DFT results

The (1 1 1) surface plane of tetragonal MnNi2CdSb2 (I-42d) was studied in DFT-r2SCAN, where its surface formation energy equals 1.06 J/m2.

Within DFT-r2SCAN, the (10-10) surface of TiTa3Re4 (R-3m) is found to have a surface formation energy of 3.60 J/m2.

The (111) surface of Tc3As7 (Im-3m) was studied in r2SCAN+rVV10, where its surface formation energy equals 1.18 J/m2.

Within DFT-r2SCAN, the (1 1 -3) surface plane of monoclinic Ca2MgTeO6 (P2_1/c) is found to have a surface formation energy of 1.46 J/m2.

Within r2SCAN+rVV10, the (0001) surface plane of rhombohedral NaNdSe2 (R-3m) is found to have a surface formation energy of 0.55 J/m2.

Within r2SCAN+rVV10, the (010) surface of CuNi2Te2 (Pmm2) (no spin) is found to have a surface formation energy of 0.52 J/m2.

Within DFT-r2SCAN, the (1 1 0) surface plane of tetragonal strontium magnesium tungstate is found to have a surface formation energy of 1.32 J/m2.

Within DFT-PBEsol, the (0 0 1) surface plane of orthorhombic NbMoN3 (Cmcm) is found to have a surface formation energy of 1.23 J/m2.

Within DFT-r2SCAN, the (103) surface of CaSiAs2 (I-42d) is found to have a surface formation energy of 0.71 J/m2.

The (001) surface of Ti2CN (I41/amd) was studied in DFT-r2SCAN, where its surface formation energy equals 1.64 J/m2.

The (12-32) surface of Ba4SnO6 (R-3c) was studied in DFT-r2SCAN, where its surface formation energy equals 0.77 J/m2.

Within DFT-r2SCAN, the (10-12) surface plane of hexagonal ZrCuSn (P6_3/mmc) is found to have a surface formation energy of 1.33 J/m2.

The (1 0 0) surface plane of tetragonal In4AlSbAs4 (I-4) was studied in DFT-r2SCAN, where its surface formation energy equals 0.68 J/m2.

Within DFT-r2SCAN, the (10-12) surface plane of hexagonal NbRe2N2 (P6_3/mmc) is found to have a surface formation energy of 2.55 J/m2.

Within DFT-r2SCAN, the (0 0 1) surface plane of monoclinic Hf7Mo9Si8 (Pm) is found to have a surface formation energy of 2.50 J/m2.

The (0 0 1) surface plane of tetragonal CuInHfS4 (P4_122) was studied in r2SCAN+rVV10, where its surface formation energy equals 0.67 J/m2.

The (11-28) surface of Er2NiRhAs2 (P-6m2) (no spin) was studied in r2SCAN+rVV10, where its surface formation energy equals 1.54 J/m2.

The (1 1 2) surface plane of orthorhombic Ti2RuAl (Pmma) was studied in DFT-PBEsol, where its surface formation energy equals 2.03 J/m2.

Within DFT-r2SCAN, the (2 1 3) surface plane of orthorhombic BaTbCuSeS2 (Pnma) is found to have a surface formation energy of 0.69 J/m2.

The (2 2 1) surface plane of orthorhombic Ca2BiVO6 (Cmc2_1) was studied in DFT-r2SCAN, where its surface formation energy equals 0.75 J/m2.

Within DFT-r2SCAN, the (1 1 4) surface plane of tetragonal MgBeSn2P4 (I-4) (remark: may be polar) is found to have a surface formation energy of 0.91 J/m2.

The (1 -1 0) surface plane of triclinic TlMg11Se8S4 (P1) was studied in DFT-r2SCAN, where its surface formation energy equals 0.50 J/m2.

Within DFT-r2SCAN, the (3 3 1) surface plane of cubic LaPt4In (F-43m) is found to have a surface formation energy of 1.33 J/m2.

Within r2SCAN+rVV10, the (13-41) surface plane of rhombohedral FeZr6Br12 (R-3) is found to have a surface formation energy of 0.26 J/m2.

Within DFT-r2SCAN, the (2 0 -1) surface plane of monoclinic tantalum diarsenide (TaAs2) (C2/m) is found to have a surface formation energy of 1.18 J/m2.

The (0 1 1) surface plane of monoclinic germanium(II) selenide (GeSe) (Cc) was studied in r2SCAN+rVV10, where its surface formation energy equals 0.42 J/m2.

Within DFT-r2SCAN, the (1 1 0) surface plane of cubic Ac2Te2O7 (Fd-3m) (remark: perhaps lowered by a distortion) is found to have a surface formation energy of 0.27 J/m2.

The (10-17) surface of Gd2VO2Se2 (R-3m) was studied in DFT-r2SCAN, where its surface formation energy equals 0.97 J/m2.

Within DFT-r2SCAN, the (1 1 0) surface plane of monoclinic OsIrSiP3 (Pm) is found to have a surface formation energy of 1.57 J/m2.

The (0 0 1) surface plane of monoclinic LaLu(BO3)2 (P2_1/m) was studied in DFT-r2SCAN, where its surface formation energy equals 0.78 J/m2.

Within DFT-r2SCAN, the (0 1 0) surface plane of monoclinic tetraboron carbide (B4C) (Cm) is found to have a surface formation energy of 3.80 J/m2.

Within DFT-r2SCAN, the (1 0 1) surface plane of monoclinic Os2Ga5Si (Pc) is found to have a surface formation energy of 1.22 J/m2.